{"compound": "monoclinic Mo2TaKO9", "space_group": "Cm, no. 8", "method": "r2SCAN", "crystallographic density D_x [g/cm3]": 4.86, "energy above the lowest-energy combination of other phases [meV per atom]": 3, "E_coh [eV atom⁻¹]": 5.94}
{"compound": "monoclinic TaNi2Te2", "space_group": "C2/m, no. 12", "system": "no spin", "method": "r2SCAN+rVV10", "crystallographic density D_x [g/cm3]": 9.44, "E_coh [eV atom⁻¹]": 4.89, "Fermi-level density of states [per eV per atom]": 0.636}
{"compound": "cubic Sr3AsN", "space_group": "Pm-3m, no. 221", "method": "r2SCAN+rVV10", "crystallographic density D_x [g/cm3]": 4.49, "energy above the lowest-energy combination of other phases [meV per atom]": 27, "E_coh [eV atom⁻¹]": 3.85}
{"compound": "Tl3OBr", "space_group": "Pnma", "method": "r2SCAN", "crystallographic density D_x [g/cm3]": 8.34, "energy above the lowest-energy combination of other phases [meV per atom]": 57, "E_coh [eV atom⁻¹]": 2.82}
{"compound": "rock-salt ytterbium monosulfide", "method": "r2SCAN", "crystallographic density D_x [g/cm3]": 7.97, "energy above the lowest-energy combination of other phases [meV per atom]": -503, "E_coh [eV atom⁻¹]": 4.96, "Fermi-level density of states [per eV per atom]": 0.54, "observed": "density 7.38 g/cm³, cohesive energy 199.4 kcal/mol (mass spectrometry)"}
{"compound": "Na3NbO4", "space_group": "R3m", "method": "r2SCAN", "crystallographic density D_x [g/cm3]": 3.58, "energy above the lowest-energy combination of other phases [meV per atom]": 132, "E_coh [eV atom⁻¹]": 4.93, "observed": "Na3NbO4 (form A, monoclinic, C2/m): density 3.84 g/cm³ (X-ray density, Z = 8, X-ray powder diffraction)"}
{"compound": "Li2Hg3PbBi4", "space_group": "P4/mmm", "method": "r2SCAN+rVV10", "crystallographic density D_x [g/cm3]": 10.41, "energy above the lowest-energy combination of other phases [meV per atom]": 46, "E_coh [eV atom⁻¹]": 2.00, "Fermi-level density of states [per eV per atom]": 0.33}
{"compound": "MoTe4Br", "space_group": "P-1", "method": "r2SCAN+rVV10", "crystallographic density D_x [g/cm3]": 6.22, "energy above the lowest-energy combination of other phases [meV per atom]": -12, "E_coh [eV atom⁻¹]": 3.20}
{"compound": "monoclinic GeSi2O6", "space_group": "C2, no. 5", "method": "r2SCAN", "crystallographic density D_x [g/cm3]": 3.21, "energy above the lowest-energy combination of other phases [meV per atom]": 29, "E_coh [eV atom⁻¹]": 5.95}
{"compound": "tetragonal CaRbSb", "space_group": "P4/nmm, no. 129", "method": "r2SCAN", "crystallographic density D_x [g/cm3]": 3.33, "energy above the lowest-energy combination of other phases [meV per atom]": -109, "E_coh [eV atom⁻¹]": 2.79}
{"compound": "LiCuAl6", "space_group": "Fm-3m", "method": "r2SCAN", "crystallographic density D_x [g/cm3]": 3.16, "energy above the lowest-energy combination of other phases [meV per atom]": 85, "E_coh [eV atom⁻¹]": 3.42, "Fermi-level density of states [per eV per atom]": 0.30}
{"compound": "cubic antimony trioxide", "method": "r2SCAN+rVV10", "crystallographic density D_x [g/cm3]": 5.67, "energy above the lowest-energy combination of other phases [meV per atom]": -32, "E_coh [eV atom⁻¹]": 4.27, "observed": "density 5.5 g/cm³ (senarmontite, single crystal); Sb2O3 (phase not stated): cohesive energy 4.14 eV per atom (heats of formation)"}
{"compound": "orthorhombic MgBiLiO4", "space_group": "Imma, no. 74", "method": "r2SCAN", "crystallographic density D_x [g/cm3]": 5.91, "energy above the lowest-energy combination of other phases [meV per atom]": 12, "E_coh [eV atom⁻¹]": 4.22}
{"compound": "tetragonal IrPd3K2Te4", "space_group": "P-4m2, no. 115", "method": "r2SCAN", "crystallographic density D_x [g/cm3]": 6.97, "energy above the lowest-energy combination of other phases [meV per atom]": 192, "E_coh [eV atom⁻¹]": 3.47, "Fermi-level density of states [per eV per atom]": 0.81}
{"compound": "Sr(N3)2", "space_group": "C2/m", "method": "r2SCAN+rVV10", "crystallographic density D_x [g/cm3]": 2.74, "E_coh [eV atom⁻¹]": 4.63, "observed": "Sr(N3)2 (Fddd): density 2.73 g/cm³"}
{"compound": "cubic InLi3", "space_group": "Fm-3m, no. 225", "method": "r2SCAN", "crystallographic density D_x [g/cm3]": 3.07, "energy above the lowest-energy combination of other phases [meV per atom]": 9, "E_coh [eV atom⁻¹]": 2.07, "Fermi-level density of states [per eV per atom]": 0.37}
{"compound": "rhombohedral AlInO3", "space_group": "R3c, no. 161", "method": "r2SCAN", "crystallographic density D_x [g/cm3]": 6.20, "energy above the lowest-energy combination of other phases [meV per atom]": 60, "E_coh [eV atom⁻¹]": 5.42}
{"compound": "tetragonal In4RbIBr4", "space_group": "P4, no. 75", "method": "r2SCAN+rVV10", "crystallographic density D_x [g/cm3]": 5.02, "energy above the lowest-energy combination of other phases [meV per atom]": 50, "E_coh [eV atom⁻¹]": 2.78}
{"compound": "triclinic CaZnSe4C4N4", "space_group": "P1, no. 1", "method": "r2SCAN", "crystallographic density D_x [g/cm3]": 2.56, "E_coh [eV atom⁻¹]": 4.60}
{"compound": "orthorhombic Al2MgF8", "space_group": "C222, no. 21", "method": "r2SCAN+rVV10", "crystallographic density D_x [g/cm3]": 2.60, "energy above the lowest-energy combination of other phases [meV per atom]": 91, "E_coh [eV atom⁻¹]": 5.30}
{"compound": "trigonal K3Nb3O12B2", "space_group": "P31m, no. 157", "method": "r2SCAN", "crystallographic density D_x [g/cm3]": 3.82, "energy above the lowest-energy combination of other phases [meV per atom]": -12, "E_coh [eV atom⁻¹]": 6.16}
{"compound": "trigonal Ca2SrH6", "space_group": "P-3m1, no. 164", "method": "r2SCAN+rVV10", "crystallographic density D_x [g/cm3]": 2.25, "energy above the lowest-energy combination of other phases [meV per atom]": 48, "E_coh [eV atom⁻¹]": 2.91}
{"compound": "cubic OsCrTa2", "space_group": "Fm-3m, no. 225", "method": "r2SCAN", "crystallographic density D_x [g/cm3]": 16.36, "energy above the lowest-energy combination of other phases [meV per atom]": -28, "E_coh [eV atom⁻¹]": 7.19, "Fermi-level density of states [per eV per atom]": 0.25}
{"compound": "monoclinic PaLiP2", "space_group": "P2_1/c, no. 14", "method": "r2SCAN+rVV10", "crystallographic density D_x [g/cm3]": 6.53, "energy above the lowest-energy combination of other phases [meV per atom]": 68, "E_coh [eV atom⁻¹]": 4.93}